Simulation summary

[r²SCAN+rVV10 on rev-vdW-DF2 geometries] unmodified gold (111), ordered monolayer of the sulfonic acid C18H38O3S (R-SO3H → RSO3* + ½ H2, R = octadecyl), coverage 4.58 molecules nm⁻², 1 per surface cell (remark: not checked against measurements; without the herringbone reconstruction): ΔE_rxn per molecule (vs uncoated surface + gas, negative if favourable) = -1.81 eV, work function of the bare surface = 5.25 eV
[rev-vdW-DF2] unmodified platinum (111), ordered monolayer of the phosphonic acid C2H7O3P (R-PO(OH)2 → RPO3H* + ½ H2, R = ethyl), coverage 5 molecules nm⁻², 1 per surface cell (remark: not checked against measurements; includes a rearrangement of the surface): ΔE_rxn per molecule (vs uncoated surface + gas, negative if favourable) = -0.91 eV, area-normalised energy of reaction between the uncoated substrate and the vapour (negative when exothermic) = -4.5 eV/nm²
[rev-vdW-DF2] unmodified rhodium (111), ordered monolayer of the sulfonic acid C18H38O3S (R-SO3H → RSO3* + ½ H2, R = octadecyl), coverage 3.22 molecules nm⁻², 1 per surface cell (remark: not checked against measurements): ΔE_rxn per molecule (vs uncoated surface + gas, negative if favourable) = -2.49 eV, area-normalised energy of reaction between the uncoated substrate and the vapour (negative when exothermic) = -8.0 eV/nm², work function of the bare surface = 5.46 eV
[r²SCAN+rVV10 on rev-vdW-DF2 geometries] unmodified aluminum (111), ordered monolayer of the phosphonic acid C10H6F17O3P (R-PO(OH)2 → RPO3* + H2, R = 1H,1H,2H,2H-perfluorodecyl), coverage 2.42 molecules nm⁻², 1 per surface cell (remark: not checked against measurements; a thicker slab binds a little more weakly): ΔE_rxn per molecule (vs uncoated surface + gas, negative if favourable) = -4.09 eV